First-principles data

## monoclinic NiSr₂ (No. 12)
r2SCAN+rVV10 results
nearest-neighbour spacing d(Ni–Ni): 2.29 angstrom
distance between the nearest strontium and nickel atoms: 2.97 angstrom